Simulation summary

gas-phase ion-pair formation e⁻ + MeN=CH2 → H2CN⁺ (rearranged) + CH3⁻ + e⁻, parent molecule: N-methylmethanimine; CCSD(T)//ωB97X-D3(BJ) (remark: not checked against measurements); thermodynamic threshold energy at 0 K: 10.35 eV
the gas-phase dissociative ionization e⁻ + CF3SF5 → SF5 + CF3⁺ + 2 e⁻, parent molecule: trifluoromethylsulfur pentafluoride; r2SCAN-D4//ωB97X-D3(BJ) (remark: not checked against measurements); thermodynamic threshold energy at 0 K: 11.58 eV
gas-phase ion-pair formation e⁻ + SiCl2(OEt) → SiCl2⁻ + OEt⁺ (rearranged) + e⁻; ωB97M-V//ωB97X-D3(BJ) (remark: not checked against measurements); thermodynamic threshold energy at 0 K: 8.03 eV
gas-phase ion-pair formation e⁻ + SiH(vinyl) → Si(vinyl)⁺ + H⁻ + e⁻; CCSD(T)//ωB97X-D3(BJ) (remark: not checked against measurements); thermodynamic threshold energy at 0 K: 9.32 eV
gas-phase dissociative ionization e⁻ + SiI(NMe2)3 → Si(NMe2)3⁺ + I + 2 e⁻; B2GP-PLYP-D3(BJ)//ωB97X-D3(BJ) (remark: not checked against measurements); thermodynamic threshold energy at 0 K: 8.41 eV
gas-phase dissociative ionization e⁻ + Si(iPr)4 → Si(iPr)3⁺ + iPr + 2 e⁻; ωB97M-V//ωB97X-D3(BJ) (remark: not checked against measurements); thermodynamic threshold energy at 0 K: 9.30 eV
gas-phase electron-impact dissociative ionization ReS + e⁻ → S⁺ + Re + 2e⁻; PBE0-D3(BJ)//ωB97X-D3(BJ) (remark: not checked against measurements; a ground state's spin is unsure); thermodynamic threshold energy at 0 K: 14.51 eV
the gas-phase ion-pair formation e⁻ + AlBr2I → AlBr2⁺ + I⁻ + e⁻; PBE0-D3(BJ)//ωB97X-D3(BJ) (remark: not checked against measurements); thermodynamic threshold energy at 0 K: 8.02 eV
gas-phase electron-impact dissociative ionization HfOI + e⁻ → I⁺ + HfO + 2e⁻; PBE0-D3(BJ)//ωB97X-D3(BJ) (remark: not checked against measurements; includes a large, rough spin-orbit shift); thermodynamic threshold energy at 0 K: 13.35 eV
electron-induced heterolytic cleavage SiHFI → SiHI⁺ + F⁻ in the gas phase; r2SCAN-D4//ωB97X-D3(BJ) (remark: not checked against measurements); thermodynamic threshold energy at 0 K: 10.55 eV
gas-phase dissociative electron attachment e⁻ + GaCl3(py) → GaCl2(py)⁻ (as loosely held pieces) + Cl, py: pyridine; B2GP-PLYP-D3(BJ)//ωB97X-D3(BJ) (remark: not checked against measurements); thermodynamic threshold energy at 0 K: 2.21 eV
gas-phase dissociative electron attachment e⁻ + GaMe2(PH3) → GaMe(PH3)⁻ + CH3; PBE0-D3(BJ)//ωB97X-D3(BJ) (remark: not checked against measurements; a structure keeps a stray imaginary mode); thermodynamic threshold energy at 0 K: 1.57 eV